Computed values

methylated a-SiO2 representing SiOCH, with surface densities of 2.8 nm⁻² for Si-CH3 and 1.4 nm⁻² for OH, reaction O-H* + Ru(EtCp)(dmpd) → O-Ru(EtCp)* + Hdmpd (Ru(EtCp)(dmpd) = (2,4-dimethylpentadienyl)(ethylcyclopentadienyl)ruthenium) at a full inhibitor layer of (dimethylamino)trimethylsilane (bound by SiMe3(NMe2) + H* → SiC3H9* + C2H7N; 0.7 per nm²), 1.45 nm² supercell, gas pressure 10 Pa | transition-state theory on rev-vdW-DF2//r2SCAN+rVV10 (remark: not checked against measurements; one patch of a glass that a learned potential made; the slab may have a lower form; with estimated vibrations) | Arrhenius activation energy of desorption of the gaseous product (250 °C) 1.52 eV | log10 of the rate constant of desorption of the gaseous product in s⁻¹ (250 °C) 5.1